Calculated properties

bare (0001)-oriented β-Si3N4 surface, F atom (bonded to C, and to Si of the surface) of intact adsorbed hexafluorobutadiene, θ = 0.67 nm⁻² by r²SCAN+rVV10 (remark: the surface is metastable, as it has a lower form; at best metastable, as a reacted form is lower) => r(F-C) 1.45 Å, F–Si bond length to the surface 1.83 Å, height h above the top non-H atom of the adsorbate-free slab 1.2 Å
intergranular oxygen diffusion along the Σ3(112)[1-10] symmetrical tilt boundary in fcc iridium by r²SCAN (remark: this method missed its lab check) => O interstitial migration barrier along [1-10] 1.17 eV, O interstitial migration barrier along [11-1] 1.84 eV
Li-Ta co-doped wurtzite GaN with 4.17% Li and 4.17% Ta on the cation sites, zero stress, one Ga44Li2Ta2N48 special quasirandom structure (SQS) by PBEsol (remark: not checked against measurements) => piezoelectrically stiffened longitudinal sound velocity along the c axis 7.46 km s⁻¹
zircon-type ZrSiO4, hydrogen at an interstitial site, charge 0, spin 1/2, about C1 symmetry, nucleus: O with 1 Si at 1.61 Å and 2 Zr at 2.21 to 2.22 Å, 2.22 Å from the atom with the most spin by HSE06 (remark: this charge is never the stable one) => ¹⁷O HFC principal value Aii (lowest in magnitude) 2.23 MHz, ¹⁷O HFC principal value Aii (second largest in magnitude) 7.34 MHz, ¹⁷O A-tensor eigenvalue of largest magnitude 7.76 MHz, core contribution to the ¹⁷O Fermi contact term 0.57 MHz
the reaction AlH3(N(CH3)3)* → AlH2(N(CH3)3)* + H* on Al/Ni-terminated NiAl(110) precovered with 3.0 Me-amd per nm², 1.64 nm² cell, Me-amd: N,N'-dimethylacetamidinate by harmonic transition-state theory on RPBE//rev-vdW-DF2 (remark: getting through the layer probably has a higher barrier; may be too fast, as any rise to the separated fragments isn't counted; the reactant is unbound in this method, so this means little) => log10(kf/s⁻¹) at 200 °C -15.0, log10(kf/s⁻¹) at 300 °C -10.6, log10(kf/s⁻¹) at 400 °C -7.6
amorphous In-Ga-Zn oxide (In:Ga:Zn = 3:1:1), O atom (bonded to 2 In and 1 Zn; 2.40 Å from the defect) at an O vacancy holding one H (charge -1; as H on metal; the missing O was bonded to 2 In and 2 Zn; nearest metals Zn at 1.7 Å, In at 1.9 Å, Zn at 2.2 Å, In at 2.4 Å and Zn at 3.3 Å) by HSE06 on r²SCAN geometries (remark: such values missed their lab check; a learned potential made the glass; it may ionize in a larger cell; metals trap two of the electrons, and in HSE06 such forms are almost never as stable as charge +1) => ¹⁷O NMR quadrupolar coupling parameter C_Q 5.37 MHz
aluminum arsenide, sulfur replacing arsenic, most stable configuration of each charge state by HSE06 (remark: not checked against measurements) => Ω_rel for q = +1 with EF at the valence-band maximum -5.7 Å^3, ΔV_rel (q = +1, EF = EC) -9.1 Å^3, ∂E^f/∂ε_biax, (001) plane, tensile ε > 0, q = +1, EF = VBM 28 meV/%, formation energy change per unit tensile strain under [110] uniaxial stress, q = +1, EF at the valence band maximum 14 meV/%
formation of [Ir(C3H2O4)(H2O)4]⁺ from [Ir(H2O)6]³⁺ and C3H2O4²⁻ in aqueous solution with release of 2 H2O, ligand, in any protonation state: malonate by r²SCAN-D4/SMD//B3LYP-D4 with 12 explicit outer waters (remark: the same calculation in ωB97M-V/SMD missed its lab check; the method's mean absolute error on like measurements is 2.9 log units) => lg K for complex formation at 25 °C 15.1